DFT results

1. ScHfAg (space group Pnma), (010) surface, 9.5 Å film: DFT-HSE06 work function φ 3.4 eV
2. Ag2Cr2O7 (space group P-1, #2), Pb_Ag defect (5-fold site), 1 in 8: DFT (LDA) (remark: doubtful: it includes the strain energy of another functional's geometry) substitution energy E_sub -1.9 eV
3. Sr2Ca2SbBiO(100) surface (space group I4mm, #107), 4.8 Å film: DFT (LDA) calculated direct gap E_g,dir 1.071 eV
4. YScAsTe(11-20) surface (space group R3m, #160), 4.0 Å film: optPBE-vdW calculated bandgap 0.0 eV
5. CaTi2O4 (space group Cmcm, #63), Ga_Ti defect, 1 in 12: DFT-r2SCAN electronic density of states near the Fermi level (within about 0.4 eV) 0.390 states/eV per atom
6. TiVO4 (space group Pca21): DFT-r2SCAN (remark: doubtful: the cell's symmetry or starting geometry may have kept it from a lower structure) ΔH_f -2.9 eV atom⁻¹
7. MoCuAl2 (space group P4/mmm, #123), v_Mo⁰ defect, 32-atom cell, from the pure elements: PET-OMat-S (machine-learned potential) E_f 0.5 eV
8. MoNiB2, thin film exposing the (001) face, about 13 Å thick (on the ordered crystal's own axes), with Co for the outermost Ni: HSE12 magnetization M 0.1 μB per atom
9. Sn2Ge3Si7 (space group Cm, #8), As_Ge defect (next to 2 Ge and 2 Si), 1 in 9: mBJ calculated max. energy gap near E_F 0.527 eV, calculated energy gap between occupied and unoccupied states 0.000 eV
10. Pt2Sn3 (space group R-3c, #167), Pb_Sn defect, 1 in 18: rev-vdW-DF2 electronic density of states near the Fermi level (within about 0.4 eV) 0.429 states/eV per atom
11. Hf2Nb2CN2(100) surface (space group Imm2, #44), 4.4 Å film: DFT-r2SCAN average distance from each atom to its closest neighbor 2.171 Å, slab thickness between the outermost nuclei 2.803 Å, minimum distance between any two atoms 2.115 Å
12. MgHfPtZn (space group F-43m), (110) surface, 4.5 Å film: DFT-PBEsol work function φ 4.1 eV